First-principles data

Within LAK on r²SCAN geometries, an O atom (bonded to 2 Ga and 1 Zn; 3.34 Å from the defect) at interstitial H (charge +1; as a hydroxyl; nearest metals In at 2.4 Å, In at 2.6 Å, Ga at 2.9 Å, Ga at 3.0 Å and Zn at 3.2 Å) in amorphous InGaZnO4 of low density (5.24 g/cm³) (remark: such values missed their lab check; a learned potential made the glass) is found to have a ¹⁷O quadrupole coupling C_Q (eQV_zz/h) of -4.57 MHz. Within r²SCAN+rVV10, the reaction Mo(CO)6 → Mo(CO)5* + CO at a full inhibitor layer of trimethoxy(phenyl)silane (bound by SiPh(OMe)3 + H* → SiC8H11O2* + CH4O; 2.1 per nm²) on a-SiO2 with a surface OH coverage of 4.1 per nm² (1.45 nm² supercell) (remark: not checked against measurements; from a constrained structure, not a true saddle; one patch of a glass that a learned potential made; the slab has a lower form) is found to have an energy of the transition state with respect to the separated reactants of 1.15 eV, a transition-state energy relative to the adsorbed state of 1.78 eV and a change in transition-state energy on inhibition, inhibited minus uninhibited, most favourable site on each surface of 0.78 eV.